When a neutral V_Pd center (5-fold site) in tetragonal Bi4AgPd3Sr2 (No. 115) (30 atoms/cell) is calculated with GGA-PBEsol, the density of states within about 0.4 eV of the Fermi energy is 0.463 states/eV per atom.
When purple plague (AuAl2) (Fm-3m) is calculated with SOGGA11, the density of states within about 0.4 eV of the Fermi energy is 0.303 states/eV per atom.
We ran DFT-LDA on a neutral V_Zn center (site 1 of 3) in tetragonal Zn11Ca (No. 141) (24 atoms/cell) and found that its density of states within about 0.4 eV of the Fermi energy is 0.225 states/eV per atom.
When a Zn_Pt center in cubic PtRhSi (No. 216) (site fraction 1/8) is calculated with r²SCAN, the density of states within about 0.4 eV of the Fermi energy is 0.258 states/eV per atom.